formula & space group & theory & remark & SiO2–CO2 mixing energy (P1 endmembers as reference) [meV per atom] \\
\hline
SiC3O8 & C2 & HSE06 & doubtful: it includes the strain energy of another functional's geometry & 26.56 \\